Computed values

crystal	case	functional	remark	result
amorphous SiO<sub>2</sub> with 4.1 OH/nm²	reaction [C2H3O2]* + Ru(EtCp)(dmpd) → dmpd* + [C2H3O2]Ru(EtCp) (Ru(EtCp)(dmpd) = (2,4-dimethylpentadienyl)(ethylcyclopentadienyl)ruthenium) at a full inhibitor layer of acetic acid (bound by AcOH + OH* → C2H3O2* + H2O; 3.4 per nm²), less one molecule per cell,, slab cell with a surface area of 1.45 nm²	optB88-vdW//r2SCAN+rVV10	not checked against measurements; a higher saddle may lie on the way; from a constrained structure, not a true saddle; one patch of a glass that a learned potential made; the slab has a lower form	transition-state energy referenced to the reactants at infinite separation 3.12 eV; activation barrier from the adsorbed state 4.18 eV
amorphous HfO2 with 6.7 OH per nm²	reaction MoO2Cl2 → MoO2Cl* + Cl* at a full inhibitor layer of butanethiol (bound by BuSH + OH* → C4H9S* + H2O; 3.3 per nm²), less one molecule per cell,, 1.19 nm² cell	r2SCAN+rVV10	not checked against measurements; from a constrained structure, not a true saddle; one patch of a glass that a learned potential made	transition-state energy referenced to the reactants at infinite separation -1.05 eV; activation barrier from the adsorbed state 0.14 eV; change in transition-state energy on inhibition, inhibited minus uninhibited, most favourable site on each surface 0.69 eV
bare W(110) slab	reaction MoCl5 → MoCl4* + Cl* at a full inhibitor layer of pyrrole (bound by pyrrole → C4H4N* + ½ H2; 4.7 per nm²), slab cell with a surface area of 1.48 nm²	rev-vdW-DF2//r2SCAN+rVV10	not checked against measurements; from a constrained structure, not a true saddle; the top may be a constrained point on the way into the layer	transition-state energy referenced to the reactants at infinite separation -0.32 eV; change in transition-state energy on inhibition, inhibited minus uninhibited, most favourable site on each surface 5.82 eV
hydroxylated monoclinic ZrO2(-111), with 4.5 bridging OH per nm²	reaction MoCl5 → MoCl4* + Cl* at a full inhibitor layer of aniline (bound by aniline + OH* → C6H6N* + H2O; 2.3 per nm²), 1.33 nm² cell	r2SCAN+rVV10	not checked against measurements; an unconfirmed saddle; other bonds change too	transition-state energy referenced to the reactants at infinite separation -1.79 eV; activation barrier from the adsorbed state 0.35 eV; change in transition-state energy on inhibition, inhibited minus uninhibited, most favourable site on each surface 1.14 eV
Si<sub>52</sub>N<sub>56</sub>H<sub>16</sub> supercell representing Si-rich amorphous SiN:H with 13 at% H	reaction Si-Si + HF → Si-F + H-Si of one molecule with one Si-Si bond, typical-bond average, N = 3	PBE0-D3(BJ) on r2SCAN+rVV10 geometries	barely checked against measurements; the glass is a bond-switching model; probably about 0.2 eV too low, to judge by coupled cluster on molecules; many such bonds gave no path	transition-state energy relative to the gas-phase molecule and pristine glass 1.68 eV; activation energy relative to the molecule's lowest-energy state next to the bond 1.88 eV
clean TiN(100)	reaction [C2H3O2]* + Ru(EtCp)2 → EtCp* + [C2H3O2]Ru(EtCp)* (Ru(EtCp)2 = bis(ethylcyclopentadienyl)ruthenium) at a full inhibitor layer of acetic acid (bound by AcOH → C2H3O2* + ½ H2; 5.6 per nm²), slab cell with a surface area of 1.78 nm²	r2SCAN+rVV10	not checked against measurements; from a constrained structure, not a true saddle	transition-state energy referenced to the reactants at infinite separation 4.39 eV; activation barrier from the adsorbed state 5.01 eV
hexagonal wurtzite ZnO(0001) surface hydroxylated with 5.6 bridge-bonded OH per nm²	reaction O-H* + MoO2Cl2 → O-MoO2Cl* + HCl (first ligand exchange), lateral cell area of 1.08 nm²	r2SCAN+rVV10	this method missed its lab check on barriers; a higher saddle may lie on the way; the polar slab has an unscreened field	apparent barrier referenced to separated reactants -1.75 eV; reverse barrier from the adsorbed products 0.19 eV
bare Cu(111)	reaction Ru(EtCp)2 → C14H17Ru* + H* (by C-H scission; Ru(EtCp)2 = bis(ethylcyclopentadienyl)ruthenium) at a full inhibitor layer of benzotriazole (bound by benzotriazole → C6H4N3* + ½ H2; 4.7 per nm²), less one molecule per cell,, 1.48 nm² cell	optB88-vdW//r2SCAN+rVV10	not checked against measurements; the inhibitors move aside, over an unknown barrier	transition-state energy referenced to the reactants at infinite separation 1.90 eV; activation barrier from the adsorbed state 2.68 eV; change in transition-state energy on inhibition, inhibited minus uninhibited, most favourable site on each surface 1.72 eV; reaction energy from the separated reactants to the adsorbed products 1.39 eV
amorphous Si<sub>3</sub>N<sub>4</sub> film surface with NH<sub>2</sub> and NH site densities of 4.3 and 4.3 nm⁻², respectively	reaction RuO4 → RuO4* (in which the surface's Si-N bond parts) at a full inhibitor layer of 1,2,4-triazole (bound by triazole + NH2* → C2H2N3* + NH3; 3.4 per nm²), less one molecule per cell,, slab cell with a surface area of 1.16 nm²	rev-vdW-DF2//r2SCAN+rVV10	not checked against measurements; from a constrained structure, not a true saddle; its edge-sharing tetrahedra may be unusually reactive; one patch of a glass that a learned potential made; the slab has a lower form	transition-state energy referenced to the reactants at infinite separation 2.93 eV; activation barrier from the adsorbed state 3.45 eV; change in transition-state energy on inhibition, inhibited minus uninhibited, most favourable site on each surface 2.60 eV
amorphous TiO<sub>2</sub> with 4.1 OH/nm²	reaction Ru(tmm)(CO)3 → Ru(tmm)(CO)2* + CO (Ru(tmm)(CO)3 = tricarbonyl(trimethylenemethane)ruthenium) at a full inhibitor layer of trimethoxy(propyl)silane (bound by Si(nPr)(OMe)3 + H* → SiC5H13O2* + CH4O; 2.0 per nm²), less one molecule per cell,, slab cell with a surface area of 1.46 nm²	optB88-vdW//r2SCAN+rVV10	not checked against measurements; an unconfirmed saddle; one patch of a glass that a learned potential made	transition-state energy referenced to the reactants at infinite separation 1.03 eV; activation barrier from the adsorbed state 2.06 eV; change in transition-state energy on inhibition, inhibited minus uninhibited, most favourable site on each surface 0.31 eV
non-crystalline Si<sub>2</sub>N<sub>2</sub>O	reaction Si-N + HF → Si-F + H-N of one molecule with one Si-N bond, one reaction site chosen for its low-lying saddle point, scissile bond 1.73 Å, target Si with a first shell of 3 O and 1 N, leaving N shared by 3 Si at 116° and 123° to the scissile bond	rev-vdW-DF2 on r2SCAN+rVV10 geometries	barely checked against measurements; a learned potential made the glass; other bonds change too; probably about 0.2 eV too low, to judge by coupled cluster on molecules; the highest of 2 saddles; the attacked bond doesn't fully break	transition-state energy relative to the gas-phase molecule and pristine glass 0.10 eV; activation energy relative to the molecule's lowest-energy state next to the bond 0.28 eV
bare Ru(0001) slab	reaction C4H11OSi* + H2O → SiMe3(OMe) + OH* at a full inhibitor layer of methoxytrimethylsilane (bound by SiMe3(OMe) → SiC4H11O* + ½ H2; 2.5 per nm²), slab cell with a surface area of 1.57 nm²	rev-vdW-DF2//r2SCAN+rVV10	r2SCAN+rVV10 missed its lab check on layers' densities and losses; some of the layer's molecules broke further as it was packed	transition-state energy referenced to the reactants at infinite separation 0.48 eV; reaction energy from the separated reactants to the adsorbed products -0.25 eV; net reaction energy with reactants and products at infinite separation 0.41 eV; ΔE, separated reactants → separated products, annealed surface 0.25 eV; energy of desorption of the volatile product 0.66 eV
amorphous Ta<sub>2</sub>O<sub>5</sub> with 4.7 OH/nm²	reaction Ru(tmm)(CO)3 → Ru(tmm)(CO)2* + CO (Ru(tmm)(CO)3 = tricarbonyl(trimethylenemethane)ruthenium) at a full inhibitor layer of (dimethylamino)trimethylsilane (bound by SiMe3(NMe2) + H* → SiC3H9* + C2H7N; 3.9 per nm²), less one molecule per cell,, slab cell with a surface area of 1.27 nm²	optB88-vdW//r2SCAN+rVV10	not checked against measurements; one patch of a glass that a learned potential made; the slab has a lower form	transition-state energy referenced to the reactants at infinite separation 1.34 eV; activation barrier from the adsorbed state 2.00 eV; change in transition-state energy on inhibition, inhibited minus uninhibited, most favourable site on each surface 0.80 eV; reaction energy from the separated reactants to the adsorbed products 1.18 eV; net reaction energy with reactants and products at infinite separation 1.20 eV
model of the native oxide film on cobalt, wurtzite CoO(0001) with bridging OH at a surface density of 5.7 nm⁻²	reaction HfCl4 → HfCl3* + Cl* at a full inhibitor layer of aniline (bound by aniline + OH* → C6H6N* + H2O; 3.6 per nm²), slab cell with a surface area of 1.40 nm²	r2SCAN+rVV10	not checked against measurements; from a constrained structure, not a true saddle; the constraint may raise the top	transition-state energy referenced to the reactants at infinite separation -2.11 eV; activation barrier from the adsorbed state 0.36 eV; change in transition-state energy on inhibition, inhibited minus uninhibited, most favourable site on each surface 0.65 eV
bare Mo(110) slab	reaction AlMe3 → C3H8Al* + H* (by C-H scission; AlMe3 = trimethylaluminium), slab cell with a surface area of 1.12 nm²	RPBE//r2SCAN+rVV10	r2SCAN+rVV10 missed its lab check on barriers; a lower path may exist	transition-state energy referenced to the reactants at infinite separation 0.01 eV
p-OSG (SiCOH) with 2 CH3 per 3 Si (cell composition Si<sub>27</sub>C<sub>18</sub>O<sub>45</sub>H<sub>54</sub>)	reaction Si-CH3 + NH3 → Si-NH2 + CH4 of one molecule with one Si-CH3 bond, a single 1.84 Å bond, picked for its low TS energy, between the attacked Si (bound to 3 O, 1 C) and the leaving C (bound to 3 H, 1 Si, angles to the bond 109°, 112°, 112°)	r2SCAN on r2SCAN+rVV10 geometries	barely checked against measurements; the glass is a bond-switching model; probably about 0.2 eV too low, to judge by coupled cluster on molecules	transition-state energy relative to the gas-phase molecule and pristine glass 2.11 eV; activation energy relative to the molecule's lowest-energy state next to the bond 2.28 eV
amorphous Al<sub>2</sub>O<sub>3</sub> with 7.2 OH/nm²	reaction O-H* + MoO2Cl2 → O-MoO2Cl* + HCl at a full inhibitor layer of benzotriazole (bound by benzotriazole + OH* → C6H4N3* + H2O; 3.6 per nm²), slab cell with a surface area of 1.11 nm²	optB88-vdW//r2SCAN+rVV10	not checked against measurements; one patch of a glass that a learned potential made; the slab has a lower form	transition-state energy referenced to the reactants at infinite separation 0.91 eV; activation barrier from the adsorbed state 1.51 eV; reaction energy from the separated reactants to the adsorbed products 0.38 eV; net reaction energy with reactants and products at infinite separation 0.93 eV
bare Pt(111) slab	reaction Ru(tmm)(CO)3 → Ru(tmm)(CO)2* + CO* (Ru(tmm)(CO)3 = tricarbonyl(trimethylenemethane)ruthenium) at a full inhibitor layer of bis(dimethylamino)dimethylsilane (bound by SiMe2(NMe2)2 → SiC6H17N2* + ½ H2; 1.2 per nm²), less one molecule per cell,, slab cell with a surface area of 1.67 nm²	rev-vdW-DF2//r2SCAN+rVV10	not checked against measurements	transition-state energy referenced to the reactants at infinite separation -3.05 eV; activation barrier from the adsorbed state 0.30 eV; change in transition-state energy on inhibition, inhibited minus uninhibited, most favourable site on each surface -0.06 eV; reaction energy from the separated reactants to the adsorbed products -3.50 eV
organosilicate glass (SiCOH) with CH3/Si = 1/3 (Si<sub>30</sub>C<sub>10</sub>O<sub>55</sub>H<sub>30</sub> model)	reaction Si-CH3 + HF → Si-F + CH4 of one molecule with one Si-CH3 bond, lowest among the bonds of this kind examined	r2SCAN on r2SCAN+rVV10 geometries	barely checked against measurements; the glass is a bond-switching model; probably about 0.2 eV too low, to judge by coupled cluster on molecules	transition-state energy relative to the gas-phase molecule and pristine glass 1.34 eV
non-crystalline SiOCN with 11 atom % H (represented by Si<sub>40</sub>O<sub>40</sub>N<sub>18</sub>C<sub>10</sub>H<sub>14</sub>)	reaction Si-C + NH3 → Si-NH2 + H-C of one molecule with one Si-C bond, attack on one representative Si center with 2 O, 1 N and 1 C neighbors, breaking its 1.88 Å bond to C with 2 H and 2 Si neighbors at 106°, 106° and 129° to that bond	r2SCAN on r2SCAN+rVV10 geometries	barely checked against measurements; the glass is a bond-switching model; probably about 0.2 eV too low, to judge by coupled cluster on molecules	transition-state energy relative to the gas-phase molecule and pristine glass 2.38 eV; activation energy relative to the molecule's lowest-energy state next to the bond 2.16 eV
a-Si:H with 10 at.% H (H<sub>12</sub>Si<sub>108</sub> model)	reaction Si-H + H2O → Si-OH + H2 of one molecule with one Si-H bond, at one 1.5 Å bond picked as typical, with the attacked Si bonded to 2 H and 2 Si, and the leaving H to 1 Si	r2SCAN on r2SCAN+rVV10 geometries	barely checked against measurements; a learned potential made the glass; some cells of the glass have a lower form; probably about 0.2 eV too low, to judge by coupled cluster on molecules	transition-state energy relative to the gas-phase molecule and pristine glass 1.52 eV